{"compound": "Cu4Al3GaTe8", "space_group": "#5", "method": "r²SCAN", "mean distance from Ga to its 4 nearest neighbours [Å]": 2.649, "mean distance from Al to its 4 nearest neighbours [Å]": 2.639}
{"compound": "AlGa2S3", "space_group": "#8", "method": "r²SCAN+D3(BJ)", "mean distance from Ga to its 4 nearest neighbours [Å]": 2.370, "mean distance from Al to its 4 nearest neighbours [Å]": 2.339}
{"compound": "Ag2AlGaSSe3", "space_group": "#1", "method": "r²SCAN", "mean distance from Ga to its 4 nearest neighbours [Å]": 2.387}
{"compound": "AlGaGe2Se2", "space_group": "#10", "method": "r²SCAN+D3(BJ)", "mean distance from Ga to its 4 nearest neighbours [Å]": 2.479, "mean distance from Al to its 4 nearest neighbours [Å]": 2.453}
{"compound": "In6Al3GaP4As6", "space_group": "Pm", "method": "HSE06", "mean distance from Ga to its 4 nearest neighbours [Å]": 2.494, "mean distance from Al to its 4 nearest neighbours [Å]": 2.475}
{"compound": "ordered In0.5Ga0.5S", "space_group": "#12", "method": "r²SCAN+D3(BJ)", "mean distance from Ga to its 4 nearest neighbours [Å]": 2.403, "mean distance from In to its 4 nearest neighbours [Å]": 2.547}
{"compound": "Al4GaB5P8As2", "space_group": "Cm", "method": "r²SCAN", "mean distance from Ga to its 4 nearest neighbours [Å]": 2.290, "mean distance from B to its 4 nearest neighbours [Å]": 2.103}
{"compound": "In2AlGaSe4", "space_group": "Pm", "method": "PBEsol", "mean distance from Ga to its 4 nearest neighbours [Å]": 2.533, "mean distance from Al to its 4 nearest neighbours [Å]": 2.527}
{"compound": "ScIn2AlGaN5", "space_group": "Cm", "method": "HSE06", "mean distance from Ga to its 4 nearest neighbours [Å]": 1.978, "mean distance from Al to its 4 nearest neighbours [Å]": 1.924}
{"compound": "In2AlGa3P6", "space_group": "#8", "method": "r²SCAN", "mean distance from Ga to its 4 nearest neighbours [Å]": 2.444, "mean distance from Al to its 4 nearest neighbours [Å]": 2.434}
{"compound": "InGa2Se3", "space_group": "#12", "method": "HSE06+D3", "mean distance from Ga to its 4 nearest neighbours [Å]": 2.489}
{"compound": "In2Ga2AlAs3Sb2", "space_group": "#8", "method": "r²SCAN", "mean distance from Ga to its 4 nearest neighbours [Å]": 2.566, "mean distance from In to its 4 nearest neighbours [Å]": 2.709}
{"compound": "In6AlGa3P4As6", "space_group": "Pm", "method": "HSE06", "mean distance from Ga to its 4 nearest neighbours [Å]": 2.490, "mean distance from Al to its 4 nearest neighbours [Å]": 2.469}
{"compound": "Mg2Al3GaGe2N8", "space_group": "#8", "method": "r²SCAN", "mean distance from Ga to its 4 nearest neighbours [Å]": 1.962, "mean distance from Al to its 4 nearest neighbours [Å]": 1.910}